Calculated properties

| Crystal | Symmetry | System | Theory | Calculated band-gap energy [eV] | experiment |
|---|---|---|---|---|---|
| HCFC-31 (CH2ClF) | P21, no. 4 | at 4 GPa | HSE06+D3 | 8.1 | - |
| Sr2NaLaIr | P4/mmm, no. 123 | - | WC | 0.0 | - |
| BSCl | P21/m, no. 11 | - | r²SCAN+rVV10 | 2.5 | - |
| scandium(III) sulfide (Sc2S3) | R-3, no. 148 | - | r²SCAN+D3(BJ) | 1.8 | Sc2S3 (Fddd): band gap = 2.8 eV |
| CdY2ScN | P4/mmm, no. 123 | - | sX-LDA | 0.0 | - |
| TiGeO4 | I41/a, no. 88 | - | r²SCAN | 3.1 | - |
| Ti3STe5 | P3m1, no. 156 | in the unit cell of Hf3STe5 | BEEF-vdW | 0.0 | - |
| C3Ge3Si2 | Pmm2 | - | optPBE-vdW | 0.0 | - |
| CaCuGa3 | F222, no. 22 | - | HSE | 0.0 | - |
| HgIn4P4Se | R3m, no. 160 | - | GGA-PBEsol | 0.2 | - |
| Sn3Si7 | I-4m2 | -0.5% biaxial strain in the (001) plane | LDA | 0.0 | - |
| B19 MoRh | - | applied [100]–[001] shear of +4.5% | HSE | 0.0 | unstrained MoRh (phase not stated): band gap = 0 eV (a metal, no gap) |